formula, theory, remark, result
reaction Ru(cyclo[C(CHCH3)CHCHCHCH])(EtCp)* → Ru(EtCp)* + cyclo[C(CHCH3)CHCHCHCH]* on Ru(10-11), harmonic transition-state theory on RPBE//rev-vdW-DF2, "close to its periodic image, so may depend on the cell's size; no saddle, and the path may rise further", "log10 of the forward rate constant in s⁻¹ (200 °C) 1.7; log10 of the forward rate constant in s⁻¹ (300 °C) 3.8; log10 of the forward rate constant in s⁻¹ (400 °C) 5.3; log10 of the backward rate constant in s⁻¹ (300 °C, per site at unit coverages) -7.3"
conversion of surface-bound Al(CH₃)₃ and MoO₂Cl₂ into surface-bound Al(CH₃)₃Cl and MoO₂Cl on Mo(110), harmonic transition-state theory on optB88-vdW//rev-vdW-DF2, "the same calculation in rev-vdW-DF2 missed its lab check on barriers; only an estimate, as no saddle converged", "log10 of the forward rate constant in s⁻¹ (200 °C, per site at unit coverages) 3.2; log10 of the forward rate constant in s⁻¹ (300 °C, per site at unit coverages) 4.9; log10 of the forward rate constant in s⁻¹ (400 °C, per site at unit coverages) 6.1"